{"formula": "Ge2Mn2Sr", "sg": "No. 139", "xc": "r2SCAN", "largest atomic moment [μB]": 3.80, "magnetisation [T]": 0.00, "size of the spin polarisation at Fermi level [%]": 0.0, "lead of parallel spins over the best other order [meV per magnetic atom]": -166}
{"formula": "MnThI6", "sg": "R3", "xc": "r²SCAN+U+rVV10", "largest atomic moment [μB]": 4.63, "magnetisation [T]": 0.00, "lead of parallel spins over the best other order [meV per magnetic atom]": -1}
{"formula": "OsAsSe", "sg": "P213", "xc": "PBE", "largest atomic moment [μB]": 0.13, "magnetisation [T]": 0.05, "size of the spin polarisation at Fermi level [%]": 4, "lead of parallel spins over the best other order [meV per magnetic atom]": 0.0}
{"formula": "CeNi5Sb3", "sg": "No. 63", "xc": "r2SCAN", "remark": "the magnetic order is undecided", "largest atomic moment [μB]": 1.09, "magnetisation [T]": 0.10, "size of the spin polarisation at Fermi level [%]": 6, "lead of parallel spins over the best other order [meV per magnetic atom]": 1}
{"formula": "CrCu2O5", "sg": "No. 88", "xc": "r2SCAN", "largest atomic moment [μB]": 0.58, "magnetisation [T]": 0.00, "lead of parallel spins over the best other order [meV per magnetic atom]": -17.8}
{"formula": "Li3O9Ti4", "sg": "No. 12", "xc": "r2SCAN", "largest atomic moment [μB]": 0.13, "size of the spin polarisation at Fermi level [%]": 38}
{"formula": "Co2Cs2O5", "sg": "No. 166", "xc": "r²SCAN+rVV10", "largest atomic moment [μB]": 2.60, "magnetisation [T]": 0.00}
{"formula": "CCr3P", "sg": "No. 63", "xc": "r2SCAN", "largest atomic moment [μB]": 2.08, "magnetisation [T]": 0.00, "size of the spin polarisation at Fermi level [%]": 0.0, "lead of parallel spins over the best other order [meV per magnetic atom]": -83}
{"formula": "CsCl-type GdRh", "observed": "GdRh (phase not stated): saturation moment per atom = 3.3 μB (4.2 K)", "xc": "PBE", "largest atomic moment [μB]": 6.96, "magnetisation [T]": 0.00, "size of the spin polarisation at Fermi level [%]": 0.0, "lead of parallel spins over the best other order [meV per magnetic atom]": -1}
{"formula": "CrF4Li", "sg": "No. 14", "xc": "r²SCAN+U", "largest atomic moment [μB]": 2.37, "magnetisation [T]": 0.00, "lead of parallel spins over the best other order [meV per magnetic atom]": -2}
{"formula": "AsKMn4Se3", "sg": "No. 38", "xc": "r2SCAN", "largest atomic moment [μB]": 4.02, "magnetisation [T]": 0.00, "lead of parallel spins over the best other order [meV per magnetic atom]": -431}
{"formula": "Fe3MnTa2", "sg": "No. 194", "xc": "r2SCAN", "largest atomic moment [μB]": 2.60, "magnetisation [T]": 0.30, "size of the spin polarisation at Fermi level [%]": 1, "lead of parallel spins over the best other order [meV per magnetic atom]": -25}
{"formula": "Sr2CuRuO6", "sg": "I4/m", "xc": "r2SCAN", "largest atomic moment [μB]": 1.28, "magnetisation [T]": 0.00, "size of the spin polarisation at Fermi level [%]": 0.0, "lead of parallel spins over the best other order [meV per magnetic atom]": -29}
{"formula": "InMn7O12", "sg": "No. 204", "xc": "r2SCAN", "largest atomic moment [μB]": 3.34, "magnetisation [T]": 1.57, "size of the spin polarisation at Fermi level [%]": 31, "lead of parallel spins over the best other order [meV per magnetic atom]": 53}
{"formula": "CPVW2", "sg": "No. 63", "xc": "r2SCAN", "largest atomic moment [μB]": 0.45, "magnetisation [T]": 0.00, "size of the spin polarisation at Fermi level [%]": 0.0, "lead of parallel spins over the best other order [meV per magnetic atom]": -2}
{"formula": "As2Cs2Fe2O9", "sg": "No. 164", "xc": "r²SCAN+U", "largest atomic moment [μB]": 3.73, "magnetisation [T]": 0.00, "lead of parallel spins over the best other order [meV per magnetic atom]": -139}
{"formula": "Ba3Fe3O7", "sg": "No. 123", "xc": "r²SCAN+U", "largest atomic moment [μB]": 3.73, "magnetisation [T]": 0.00, "lead of parallel spins over the best other order [meV per magnetic atom]": -194}
{"formula": "CsNa2MnS4", "sg": "I-42m", "xc": "PBE", "largest atomic moment [μB]": 1.65, "magnetisation [T]": 0.00, "lead of parallel spins over the best other order [meV per magnetic atom]": -7.2}
{"formula": "F5Fe3O2", "sg": "No. 5", "xc": "r²SCAN+U", "largest atomic moment [μB]": 4.00, "magnetisation [T]": 0.00, "lead of parallel spins over the best other order [meV per magnetic atom]": -200}
{"formula": "Co5S8", "sg": "No. 216", "xc": "r2SCAN", "largest atomic moment [μB]": 1.66, "magnetisation [T]": 0.07, "size of the spin polarisation at Fermi level [%]": 36, "lead of parallel spins over the best other order [meV per magnetic atom]": 24}
{"formula": "Ni9O10", "sg": "P-1", "xc": "r²SCAN+U", "remark": "the magnetic order is undecided", "largest atomic moment [μB]": 1.67, "magnetisation [T]": 0.00, "size of the spin polarisation at Fermi level [%]": 100, "lead of parallel spins over the best other order [meV per magnetic atom]": -44}
{"formula": "Cl4CoRb", "sg": "No. 15", "xc": "r²SCAN+U+rVV10", "largest atomic moment [μB]": 2.14, "magnetisation [T]": 0.16, "lead of parallel spins over the best other order [meV per magnetic atom]": 1.2}
{"formula": "ILa2Os2", "sg": "No. 194", "xc": "r²SCAN+rVV10", "largest atomic moment [μB]": 0.03, "magnetisation [T]": 0.02, "size of the spin polarisation at Fermi level [%]": 2}
{"formula": "AgBr2", "sg": "No. 12", "xc": "HSEsol", "largest atomic moment [μB]": 0.33, "magnetisation [T]": 0.13}
{"formula": "CsLiMoP2", "sg": "No. 119", "xc": "HSE06", "largest atomic moment [μB]": 1.09, "magnetisation [T]": 0.14, "lead of parallel spins over the best other order [meV per magnetic atom]": 8}
{"formula": "BaNiS2", "sg": "No. 129", "xc": "r²SCAN+rVV10", "largest atomic moment [μB]": 1.01, "magnetisation [T]": 0.00, "size of the spin polarisation at Fermi level [%]": 0.0, "lead of parallel spins over the best other order [meV per magnetic atom]": -52}
{"formula": "YbBi2Te4", "sg": "I41/amd", "xc": "r2SCAN", "largest atomic moment [μB]": 0.09, "magnetisation [T]": 0.00, "size of the spin polarisation at Fermi level [%]": 74, "lead of parallel spins over the best other order [meV per magnetic atom]": 1}
{"formula": "As2BaLiMn", "sg": "No. 119", "xc": "r2SCAN", "largest atomic moment [μB]": 3.92, "magnetisation [T]": 0.41, "size of the spin polarisation at Fermi level [%]": 100, "lead of parallel spins over the best other order [meV per magnetic atom]": 64}
{"formula": "VPS", "sg": "Pmn21", "xc": "r2SCAN", "largest atomic moment [μB]": 1.75, "magnetisation [T]": 0.00, "size of the spin polarisation at Fermi level [%]": 0.0, "lead of parallel spins over the best other order [meV per magnetic atom]": -4}
{"formula": "Ca3F12Na2V2", "sg": "No. 12", "xc": "r²SCAN+U", "largest atomic moment [μB]": 2.22, "magnetisation [T]": 0.00, "lead of parallel spins over the best other order [meV per magnetic atom]": -63}
{"formula": "AsLaLi", "sg": "No. 194", "xc": "PBE", "largest atomic moment [μB]": 0.17, "magnetisation [T]": 0.08, "size of the spin polarisation at Fermi level [%]": 4, "lead of parallel spins over the best other order [meV per magnetic atom]": 11}
{"formula": "Fe3Te", "sg": "No. 164", "xc": "r2SCAN", "remark": "the magnetic order is undecided", "largest atomic moment [μB]": 2.83, "magnetisation [T]": 0.00, "size of the spin polarisation at Fermi level [%]": 0.0, "lead of parallel spins over the best other order [meV per magnetic atom]": 0.0}